Calculated properties

crystal	space group	system	functional	remark	result
reaction Zn(C2H5)(acac)* → Zn(acac)* + C2H5* on Co(0001)	-	acac: acetylacetonate	r2SCAN+rVV10//rev-vdW-DF2	this method puts whole depositions too far uphill; a bond is so stretched that an adsorbate may be little more than its pieces	reaction energy relative to isolated adsorbed species, without coadsorbate interactions -0.67 eV
the reaction SiH3SiHSiH3* → SiH3SiH* + SiH3* on Ni/Si-terminated NiSi(010) (axes b < a < c)	-	-	rev-vdW-DF2	not checked against measurements; the surface itself rearranges; an adsorbate has partly split; a pose with a barely broken bond is lower	reaction energy relative to isolated adsorbed species, without coadsorbate interactions -0.51 eV
interstitial Ga in amorphous Ga2O3	-	defect charge +3, energetically preferred site of each cell, arithmetic mean over cells	DFT (r2SCAN)	this method missed its lab check; a learned potential made the glass	separation of the gallium atom from its closest neighbor 1.84 Å
3C-carborundum	-	Ag_Si defect, 3C polytype, charge +1, spin 1, about C3v symmetry, nucleus: Si with 4 C at 1.88 to 1.89 Å, 1.88 Å from the atom with the most spin, mean of 3 alike	DD-PBE0 on HSE06 geometries	-	spin density integrated over the atom's Voronoi cell 0.003 electrons
pristine GaAs (110) facet	-	surface As atom (bonded to 3 Ga, and to B of the adsorbate; 0.2 Å below the adsorbate-free surface's top heavy atom) beside intact adsorbed BF3, at a coverage of 0.74/nm²	PBEsol ΔSCF on r2SCAN+rVV10 geometries	its lab check passed, but had no case like this	As 3d5/2 CLS relative to the substrate component 0.12 eV
β-trisilicon tetranitride	-	P_Si-P_Si, total magnetic moment 0 μB for q = +2 and 1 μB for q = +1	DFT (r2SCAN)	one charge is never the lowest (negative U); the pair isn't bound at some charges; such energies were too low in their lab check	vertical transition energy for radiative electron capture, initial charge state +2 1.10 eV; Franck-Condon photoionization energy for electron release from charge +1 4.16 eV; vertical emission energy for recombination of a valence band hole with the defect in charge state +1 0.83 eV; optical ionization energy (vertical) for hole detrapping from charge +2 3.88 eV
ditantalum carbide (Ta2C)	P-3m1, No. 164	Re_i defect	PBEsol on r2SCAN geometries	not checked against measurements	heat of solution of Re from bulk rhenium 7.12 eV
HfZrO4	Pc	La on Zr's site next to Si on Hf's site, polar orthorhombic phase, Hf and Zr in alternate (001) planes, charge 0, spin 1/2, about C1 symmetry, nucleus: O with 1 Hf at 1.99 Å, 1 Zr at 2.05 Å and 1 O at 2.19 Å, with the most spin	hybrid DFT (HSE06)	a lower, rearranged state exists	smallest-magnitude principal value of the ¹⁷O hyperfine tensor 50.2 MHz; principal component of A(¹⁷O) with the second-largest magnitude 52.0 MHz; principal component of A(¹⁷O) with the largest absolute value -236 MHz; core-polarisation term of the isotropic ¹⁷O HFCC 82.6 MHz
amorphous-phase MgAl2O4	-	reaction Al-O + HF → Al-F + H-O of one molecule with one Al-O bond, for one 1.76 Å Al–O bond chosen for a low-energy transition state, attacked Al bonded to 4 O, leaving O bonded to 2 Al and 1 Mg at 109° and 151° to that bond	transition-state theory on r2SCAN+rVV10	not checked against measurements; a learned potential made the glass; other bonds change too; may be several orders of magnitude too high; the search is unsure in glasses with a metal; rough, as the saddle's unstable mode wasn't resolved; the attacked bond doesn't fully break; a higher saddle may lie on the way; no tunnelling or back reaction	base-10 logarithm of the per-bond reaction rate in s⁻¹ under equilibrium with the gas phase (p = 1 bar, T = 25 °C) 10.6
Ga2O3 with an amorphous structure	-	Ga atom (bonded to 5 O; 3.83 Å from the defect) at interstitial H (charge -1; as H on metal; nearest metals Ga at 1.6 Å, Ga at 2.8 Å, Ga at 2.9 Å, Ga at 3.0 Å and Ga at 3.2 Å)	DFT (r2SCAN)	such values missed their lab check; a learned potential made the glass; usually not the lowest form at this charge	C_Q(⁷¹Ga) 21.3 MHz; asymmetry ηQ of the quadrupole coupling tensor 0.56
O vacancy with 2 N in place of 2 O beside it near the interface of monoclinic HfO2(001) on amorphous SiO2	-	interface 1, 0.2 Å deep in the monoclinic HfO2	HISS	one site in one model; the defect moves or rebonds away from this site; includes a wider rearrangement of the stack; the same calculation in HSE06 missed its lab check	Fermi level above the monoclinic HfO2 VBM at which charge states 0 and -2 have equal formation energy 5.50 eV
AuAl2	Fm-3m	free-standing 0.77 nm diameter [110] nanowire, 11 atoms per repeat, as Al7Au4, 300 K, current along the wire	PBEsol on rescaled r2SCAN geometries	not checked against measurements	conductance in the ballistic limit 4.63 G₀; ballistic conductance normalised to cross-sectional area 0.769 ×10¹⁵ S/m²; ballistic conductance per area normalized to the bulk value 1.07; fraction of bulk conductivity at the same constant scattering time 0.975
amorphous Ga-Zn-O with Ga:Zn = 5:1	-	O atom (bonded to 3 Ga at 1.80 to 2.17 Å), defect-free quenched configuration #5	r2SCAN with semicore states	such values missed their lab check; a learned potential made the glass; the sign means little, as η is near 1	¹⁷O QCC (C_Q) -5.49 MHz
amorphous In-Ga-Zn oxide (In:Ga:Zn = 2:1:3)	-	O atom (bonded to 2 In and 2 Zn at 2.01 to 2.24 Å), defect-free, quenched sample 3	r2SCAN with semicore states	such values missed their lab check; a learned potential made the glass	¹⁷O QCC (C_Q) 3.20 MHz
BH2OC(CF3)(CHC(CF3)(O)) adsorbed on Ir(100)	-	-	detailed balance with unit sticking on rev-vdW-DF2	this method missed its lab check on binding energies; a lower, chelated state may have been missed; some starts fell apart, so it may be short-lived	log10 of the rate constant for desorption in s⁻¹ at 200 °C -1.4; log10 of the rate constant for desorption in s⁻¹ at 300 °C 2.2; log10 of the rate constant for desorption in s⁻¹ at 400 °C 4.6
O_i near the Al2SiO5/GaN(0001) interface	-	0.4 Å into the amorphous Al2SiO5 from interface 2, the N face, (000-1), of GaN against Al2SiO5, bonded to 1 H + 1 N at charge 0, bonded to 2 Al at charge -2	TASK	one site in one model; includes a wider rearrangement of the stack; the defect moves or rebonds away from this site; the same calculation in HSE06 missed its lab check	Fermi level position above the GaN VBM where the stable charge state changes between 0 and -2 0.06 eV
copper (Cu)	Fm-3m, No. 225	Mn-Ru complex formed by replacing two Cu atoms with one Mn and one Ru, supercell of 108 sites, pair distance 3.57 Å, ideal sites 3.57 Å apart, 4 shared host neighbours	DFT (r2SCAN)	-	shortest Ru-Cu interatomic distance 2.56 Å; displacement of Ru from the ideal lattice site 0.00 Å
self-standing TiO2(001) film of 6 cationic layers derived from the bulk brookite structure	-	indices based on a 9.2 × 5.4 × 5.1 Å unit cell, Cl substituted for 1 O per 50 Å² on each face, 2 Cl per O removed	r2SCAN+rVV10	not checked against measurements	average bond length d_avg in cation layer 1 from the surface (mean of both sides of the slab) 1.903 Å; average bond length d_avg in cation layer 2 from the surface (mean of both sides of the slab) 1.935 Å; average bond length d_avg in cation layer 3 from the surface (mean of both sides of the slab) 1.943 Å
amorphous In-Ga-O with In:Ga = 1:1	-	O atom (bonded to 1 In and 2 Ga at 1.84 to 2.19 Å), defect-free quenched configuration #8	r2SCAN with semicore states	such values missed their lab check; a learned potential made the glass	¹⁷O QCC (C_Q) 3.46 MHz
gas-phase reaction Mo(Me-amd)3 + H2 → MoH(Me-amd)2 + HMe-amd	-	Me-amd: N,N'-dimethylacetamidinato	transition-state theory on PBE0-D3(BJ)	not checked against measurements; oxidative addition wasn't searched	common logarithm of the pseudo-unimolecular rate constant in s⁻¹ at 200 °C with the co-reactant at 100 Pa -12.0; common logarithm of the pseudo-unimolecular rate constant in s⁻¹ at 300 °C with the co-reactant at 100 Pa -9.2; common logarithm of the pseudo-unimolecular rate constant in s⁻¹ at 400 °C with the co-reactant at 100 Pa -7.2
m-zirconium(IV) oxide	-	Cl_O-Nb_Zr, lowest formation energy configuration for each q	hybrid DFT (HSE06)	the supercell may bias an open shell's anisotropy; not checked against measurements	formation energy relative to the unstrained crystal at -1.5% hydrostatic volume strain, charge +1, Fermi energy at the valence band edge 16 meV; formation energy relative to the unstrained crystal at +1.5% hydrostatic volume strain, charge +1, Fermi energy at the valence band edge -69 meV; ΔE_form (-2% biaxial strain, (001) plane, q = +1, EF at VBM) 353 meV; ΔE_form (+2% biaxial strain, (001) plane, q = +1, EF at VBM) -368 meV; ΔE^f (q = +1, EF = Ev, σ ∥ [100], ε = -1%) -27 meV; ΔE^f (q = +1, EF = Ev, σ ∥ [100], ε = +1%) 15 meV
hydroxylated hexagonal La2O3(0001) (10.0 OH/nm²)	-	surface O atom (bonded to 5 La; 3.4 Å below the adsorbate-free surface's top heavy atom) beside the adsorbed product of the step O-H* + O-AlMe2* → (O)2AlMe* + CH4 (earlier: AlMe3 monomer binds at O-H and loses Me as CH4), at a coverage of 0.83/nm²	HSE06 ΔSCF on r2SCAN+rVV10 geometries	its lab check passed, but had no case like this; one of several forms of this termination; the surface is metastable, as it has a lower form; the substrate's O line converged slowly; the product may have lower forms; a little less sure, as it converged slowly	O 1s CLS relative to the substrate component -0.47 eV
Al2O3 on In0.5Ga0.5As(001) (cation-term.)	-	O atom (bonded to 3 Al at 1.79 to 1.89 Å; 2.8 Å from the defect's centre; 2.6 Å into the amorphous Al2O3 from the interface) at an O vacancy (charge 0; 0.8 Å into the amorphous Al2O3 from the interface) in a stack	r2SCAN ΔSCF on HSE06 geometries	atoms' shifts narrowly missed their lab check; one small model of the interface; the alloy is an ordered stand-in; atoms move off their sites	ΔBE (O 1s, same atom, with defect minus without) 0.10 eV
Al3Ir	P63/mmc, No. 194	freestanding NW (wire axis ∥ [10-10], D = 0.79 nm), periodic Al18Ir6 cell of 24 atoms, current parallel to the wire, at 300 K	RPBE on rescaled r2SCAN geometries	not checked against measurements	ballistic Landauer conductance at μ − EF = -0.2 eV 3.46 G₀; ballistic Landauer conductance at μ − EF = -0.1 eV 4.05 G₀; ballistic Landauer conductance at μ − EF = +0.1 eV 2.52 G₀; ballistic Landauer conductance at μ − EF = +0.2 eV 1.80 G₀